First-principles data

Formula  Symmetry  Theory  Shear modulus (VRH average) [GPa]  Hill-averaged Young's modulus [GPa]  Maximum phonon frequency at Γ (simulation cell) [1/cm]  VRH Poisson's ratio  Polycrystalline longitudinal sound velocity [km/s]  Transverse wave speed cT in a polycrystalline solid [km/s]
ScVNO  P4/mmm  PET-OMat-S (machine-learned potential)  109.1  273.9  486.8  0.255  8.376  4.804